Simulation summary

## amorphous ZrxSi1−xO2 (x = 0.7)/GaN heterojunction
r2SCAN results
remark: a learned potential made the glass
dielectric film density: 4.33 g/cm3
ε_∞ of the gate dielectric: 3.73

## Im-3m Na(110)/P63/mmc Mg(0001), lattice match 3
r²SCAN+rVV10 results
ideal work of separation: 0.756 J m-2
shortest film–substrate distance: 3.13 angstrom
ΔΦ (Na relative to Mg): -0.856 eV